crystal; space group; theory; shear modulus (Hill average) [GPa]; Young's modulus (Hill average) [GPa]; elastic constant C11 [GPa]; elastic constant C12 [GPa]; elastic constant C44 [GPa]; Poisson's ratio (Hill average)
InCu₄Sr; F-43m; SevenNet-0 (machine-learned potential); 16.31; 45.80; 97.11; 70.57; 18.73; 0.404